Calculated properties

AgCuF4 in #14
functional: HSE06
ion-clamped dielectric constant: 3.23
refraction index: 1.80
n_max − n_min: 0.288
normal-incidence reflectance below the band gap: 0.081
high-frequency polarizability α_∞: 7.94 Å³ per formula unit

MoO6Sr4 in #15
functional: r²SCAN+U and HSE06
ion-clamped dielectric constant: 3.98
ε_ionic: 12.7
refraction index: 2.00
n_max − n_min: 0.110
normal-incidence reflectance below the band gap: 0.111
high-frequency polarizability α_∞: 19.9 Å³ per formula unit

Na2Se2 in #194
functional: r²SCAN and r²SCAN+rVV10
ion-clamped dielectric constant: 5.06
ε_ionic: 2.90
refraction index: 2.25
n_max − n_min: 0.531
normal-incidence reflectance below the band gap: 0.148
high-frequency polarizability α_∞: 13.6 Å³ per formula unit

O7TaY3 in #2
functional: HSE06
ion-clamped dielectric constant: 3.98
refraction index: 1.99
n_max − n_min: 0.057
normal-incidence reflectance below the band gap: 0.110
high-frequency polarizability α_∞: 17.4 Å³ per formula unit

MnO24P6Ta3 in #1
functional: r²SCAN+U and HSE06
ion-clamped dielectric constant: 2.99
ε_ionic: 6.47
refraction index: 1.73
n_max − n_min: 0.041
normal-incidence reflectance below the band gap: 0.071
high-frequency polarizability α_∞: 45.3 Å³ per formula unit

O7PuSTe in #14
functional: HSE06
ion-clamped dielectric constant: 3.92
refraction index: 1.98
n_max − n_min: 0.213
normal-incidence reflectance below the band gap: 0.108
high-frequency polarizability α_∞: 15.3 Å³ per formula unit

B6CrInO18Sr6 in #148
functional: HSE06
ion-clamped dielectric constant: 3.07
refraction index: 1.75
n_max − n_min: 0.039
normal-incidence reflectance below the band gap: 0.075
high-frequency polarizability α_∞: 37.5 Å³ per formula unit

BaNiCr2O8 in R-3
functional: r²SCAN+U and HSE06
ion-clamped dielectric constant: 3.91
ε_ionic: 4.75
refraction index: 1.98
n_max − n_min: 0.083
normal-incidence reflectance below the band gap: 0.108
high-frequency polarizability α_∞: 18.6 Å³ per formula unit

SrCl2·6H2O in #150
functional: r²SCAN and r²SCAN+rVV10
ion-clamped dielectric constant: 2.37
ε_ionic: 3.90
refraction index: 1.54
n_max − n_min: 0.051
normal-incidence reflectance below the band gap: 0.045
high-frequency polarizability α_∞: 16.2 Å³ per formula unit
experiment: refractive index = 1.5364 (at 589 nm)

NdBi2O4Br in P4/mmm
functional: HSE06
ion-clamped dielectric constant: 5.19
refraction index: 2.28
n_max − n_min: 0.182
normal-incidence reflectance below the band gap: 0.152
high-frequency polarizability α_∞: 20.2 Å³ per formula unit

Er2PbS4 in #62
functional: HSE06
ion-clamped dielectric constant: 6.76
refraction index: 2.60
n_max − n_min: 0.030
normal-incidence reflectance below the band gap: 0.198
high-frequency polarizability α_∞: 26.5 Å³ per formula unit

Al2MgSe2Te2 in #5
functional: r²SCAN and r²SCAN+rVV10
ion-clamped dielectric constant: 5.69
ε_ionic: 2.40
refraction index: 2.39
n_max − n_min: 0.017
normal-incidence reflectance below the band gap: 0.168
high-frequency polarizability α_∞: 29.2 Å³ per formula unit

Ba2KO15P5 in #7
functional: HSE06
ion-clamped dielectric constant: 2.45
refraction index: 1.56
n_max − n_min: 0.014
normal-incidence reflectance below the band gap: 0.049
high-frequency polarizability α_∞: 26.7 Å³ per formula unit

Br6In2Th in #15
functional: HSE06
ion-clamped dielectric constant: 4.77
refraction index: 2.18
n_max − n_min: 0.049
normal-incidence reflectance below the band gap: 0.138
high-frequency polarizability α_∞: 37.9 Å³ per formula unit

CdSe2Zn in #31
functional: HSE06
ion-clamped dielectric constant: 6.01
refraction index: 2.45
n_max − n_min: 0.028
normal-incidence reflectance below the band gap: 0.177
high-frequency polarizability α_∞: 15.1 Å³ per formula unit

HfPbS3 in #62
functional: HSE06
ion-clamped dielectric constant: 7.15
refraction index: 2.67
n_max − n_min: 0.240
normal-incidence reflectance below the band gap: 0.208
high-frequency polarizability α_∞: 19.5 Å³ per formula unit

Mo2O8Zr in #12
functional: r²SCAN and r²SCAN+rVV10
ion-clamped dielectric constant: 4.22
ε_ionic: 12.9
refraction index: 2.05
n_max − n_min: 0.189
normal-incidence reflectance below the band gap: 0.119
high-frequency polarizability α_∞: 19.4 Å³ per formula unit

AgBO2 in #12
functional: r2SCAN
ion-clamped dielectric constant: 3.52
ε_ionic: 3.23
refraction index: 1.88
n_max − n_min: 0.082
normal-incidence reflectance below the band gap: 0.093
high-frequency polarizability α_∞: 5.35 Å³ per formula unit

MnN2S2 in #2
functional: r²SCAN+rVV10 and PBEsol+U
ion-clamped dielectric constant: 9.39
ε_ionic: 3.31
refraction index: 3.07
n_max − n_min: 1.784
normal-incidence reflectance below the band gap: 0.258
high-frequency polarizability α_∞: 16.3 Å³ per formula unit

LaBN2 in P-1
functional: HSE06
ion-clamped dielectric constant: 5.82
refraction index: 2.41
n_max − n_min: 0.175
normal-incidence reflectance below the band gap: 0.171
high-frequency polarizability α_∞: 7.51 Å³ per formula unit

As6Pt4Sr in #15
functional: r2SCAN
ion-clamped dielectric constant: 20.5
ε_ionic: 5.21
refraction index: 4.52
n_max − n_min: 0.256
normal-incidence reflectance below the band gap: 0.407
high-frequency polarizability α_∞: 45.0 Å³ per formula unit

SrGdCuSe3 in Pnma
functional: HSE06
ion-clamped dielectric constant: 6.44
refraction index: 2.54
n_max − n_min: 0.155
normal-incidence reflectance below the band gap: 0.189
high-frequency polarizability α_∞: 22.6 Å³ per formula unit

Ge3P4 in P-43m
functional: HSE06
ion-clamped dielectric constant: 12.7
refraction index: 3.56
n_max − n_min: 0.000
normal-incidence reflectance below the band gap: 0.315
high-frequency polarizability α_∞: 27.1 Å³ per formula unit

La3Mo2O10 in #1
functional: HSE06
ion-clamped dielectric constant: 4.40
refraction index: 2.10
n_max − n_min: 0.109
normal-incidence reflectance below the band gap: 0.126
high-frequency polarizability α_∞: 27.3 Å³ per formula unit